first intermediate along the pathway for aqueous Ga–As cleavage by H3PO4 in GaAs modeled as the Ga(OH)2(H2O)-AsH2 cluster, 2 further explicit waters, etchant at 1 mol/L, a path on which the metal first binds the new group; at this point: with the bond whole and a new group other than water on the metal by ωB97M-V/SMD//B3LYP-D4 -> Wiberg bond index (WBI) for the Ga-As bond to the departing group 1.02, intrinsic atomic orbital partial charge on the central gallium atom 1.06 e, IAO charge on the leaving As -0.07 e
TS1 for Ga–As bond cleavage in Ga(OH)2(H2O)-AsH2 (GaAs cluster model) by aqueous OH⁻, 3 further explicit waters, etchant at 1 mol/L, hydrolysis; at this point: Ga-O forms and Ga-As breaks by ωB97M-V/SMD//B3LYP-D4 -> Wiberg bond index (WBI) for the Ga-As bond to the departing group 0.24, intrinsic atomic orbital partial charge on the central gallium atom 1.27 e, IAO charge on the leaving As -0.62 e, Ga-O Wiberg bond order (forming bond) 0.40